1. V_O with 2 added H near the a-SiO₂/a-InGaZnO₄ interface, 6.3 Å deep in a-InGaZnO₄, measured from interface 2: HSE06 (remark: one site in one model; one charge is only metastable; the glass itself may hold the carrier; the passivant doesn't stay bonded at the defect; includes a wider rearrangement of the stack; an unsure charge correction; its depth differs with its charge; this method missed its lab check) +4/+2 trap level above the valence band edge of amorphous InGaZnO₄ 2.80 eV